First-principles data

When wurtzite BN is calculated with LDA, the hole effective mass (harmonic mean over directions) is 0.700 m_0.
We ran TPSS on Cd2HgZnS4 (P3m1) (-0.8% biaxial strain in the (0001) plane) and found that its hole effective mass (harmonic mean over directions) is 0.314 m_0.
When ordered AlSb0.25As0.75 (P3m1, No. 156) is calculated with LDA, the hole effective mass (harmonic mean over directions) is 0.269 m_0, the Hill shear modulus is 38.21 GPa, the Young's modulus (Voigt–Reuss–Hill average) is 96.64 GPa, the elastic stiffness c11 is 124.5 GPa and the elastic stiffness c12 is 45.24 GPa.
When ordered In0.5Ga0.5S (P-6m2, No. 187) is calculated with GGA-PBE, the hole effective mass (harmonic mean over directions) is 0.346 m_0.
When B1 CaS (external pressure of 0.5 GPa) is calculated with PW91, the hole effective mass (harmonic mean over directions) is 0.507 m_0.
We ran PBE+D3(BJ) on MoAsF (R3m, No. 160) (+2.25% axial strain in the [1-100] direction) (remark: doubtful) and found that its hole effective mass (harmonic mean over directions) is 1.671 m_0.
When SnC (P63mc, No. 186) (-3% axial strain in the [1-100] direction) is calculated with WC, the hole effective mass (harmonic mean over directions) is 0.205 m_0, the E(ε) − E(0) is 10.51 meV atom⁻¹ and the applied uniaxial stress (σ > 0 for tension) is -6.814 GPa.
We ran PBE+D3 on Cu2InGaO4 (P-3m1, No. 164) (remark: doubtful) and found that its hole effective mass (harmonic mean over directions) is 3.140 m_0.
We ran GGA-PBE on ordered In0.5Al0.5Sb (P-4m2, No. 115) and found that its hole effective mass (harmonic mean over directions) is 0.061 m_0.
When Li2CaTa2O7 (I4/mmm) is calculated with GGA-PBE, the hole effective mass (harmonic mean over directions) is 1.597 m_0.
We ran GGA-PBEsol on Sn2PO4Cl (Ama2) (+1.6% biaxial strain in the (001) plane, other dimensions held) and found that its hole effective mass (harmonic mean over directions) is 0.696 m_0, its E(ε) − E(0) is 1.874 meV atom⁻¹ and its average in-plane stress (tensile positive) is 1.379 GPa.
When Ti5SiN8 (F-43m, No. 216) is calculated with GGA-PBEsol, the hole effective mass (harmonic mean over directions) is 0.585 m_0.
We ran r²SCAN on a sheet of GaS and found that its hole effective mass (harmonic mean over directions) is 3.308 m_0 and its average in-plane Young's modulus of the sheet is 91.51 N/m.
We ran GGA-PBEsol on alumotantite (AlTaO4) (remark: doubtful) and found that its hole effective mass (harmonic mean over directions) is 1.458 m_0.
We ran r²SCAN on TaNbP2O10 (Pm, No. 6) and found that its hole effective mass (harmonic mean over directions) is 2.697 m_0.
We ran rSCAN on In2GaYN4 (Pm, No. 6) and found that its hole effective mass (harmonic mean over directions) is 1.929 m_0.